{"formula": "AgNi2GaF8", "sg": "Cmmm", "case": "neutral antisite Ag on the Ni sublattice (Ag(Ni)), 24-atom cell, from the pure elements", "xc": "r²SCAN+rVV10", "remark": "doubtful: it includes the strain energy of another functional's geometry", "defect formation enthalpy ΔHf [eV]": 2.17}
{"formula": "Ta4NbV3C4", "sg": "P3m1", "case": "neutral Ta vacancy (Vac(Ta)) (site 3 of 4), 48-atom cell, from the pure elements", "xc": "vdW-DF2", "remark": "doubtful: it includes the strain energy of another functional's geometry", "defect formation enthalpy ΔHf [eV]": 3.57}
{"formula": "Ca2AuCu3Ge4", "sg": "P-4m2", "case": "neutral antisite Au on the Ge sublattice (Au(Ge)) (site 1 of 3), 30-atom cell, from the pure elements", "xc": "r²SCAN", "defect formation enthalpy ΔHf [eV]": -0.08}
{"formula": "Au5Ag2", "sg": "P-1", "case": "neutral Au vacancy (V(Au)) (next to 3 Ag and 9 Au), 28-atom cell, Ag-rich", "xc": "HSE06", "remark": "doubtful: it includes the strain energy of another functional's geometry", "defect formation enthalpy ΔHf [eV]": 0.65}
{"formula": "Ru5Co", "sg": "R32", "case": "neutral Ru vacancy (V(Ru)) (next to 2 Co and 10 Ru), 24-atom cell, Ru-rich", "xc": "LDA", "remark": "doubtful: it includes the strain energy of another functional's geometry", "defect formation enthalpy ΔHf [eV]": 2.93}
{"formula": "BaZnGa", "sg": "P63/mmc", "case": "neutral antisite Zn on the Ga sublattice (Zn(Ga)), 24-atom cell, from the pure elements", "xc": "PET-OMAD-S (machine-learned potential)", "defect formation enthalpy ΔHf [eV]": 0.41}
{"formula": "MgIrRhAl", "sg": "F-43m", "case": "neutral antisite Ir on the Rh sublattice (Ir(Rh)), 32-atom cell, from the pure elements", "xc": "r²SCAN", "defect formation enthalpy ΔHf [eV]": 0.29}
{"formula": "BaAg2TiF8", "sg": "P2/m", "case": "neutral F vacancy (1-fold site), 36-atom cell, from the pure elements", "xc": "r²SCAN+rVV10", "defect formation enthalpy ΔHf [eV]": 4.63}